DFT (r2SCAN) run on LaRhAl₃ (space group I4mm, #107) finished: per-atom electron population of the occupied Al(3p) states = 2.1, occupied Al 3p band center relative to the Fermi level = -2.81 eV
DFT (r2SCAN) run on Ca₂Ga₃Ge (space group Pmm2, #25) finished: per-atom electron population of the occupied Ga(4s) states = 1.1, occupied Ga 4s band center relative to the Fermi level = -7.21 eV, per-atom electron population of the occupied Ga(4p) states = 2.7, occupied Ga 4p band center relative to the Fermi level = -2.85 eV, per-atom electron population of the occupied Ge(4s) states = 1.3, occupied Ge 4s band center relative to the Fermi level = -9.23 eV